First-principles data

Q: What does DFT (PBEsol) give for MgCa2GeN (P4/mmm, no. 123) (remark: without LO-TO splitting)?
A: The top optical phonon is 637 cm⁻¹.

Task: estimate the r2SCAN meta-GGA result for Cd2SeTe (Pmn21, no. 31).
Answer: bulk modulus 46 GPa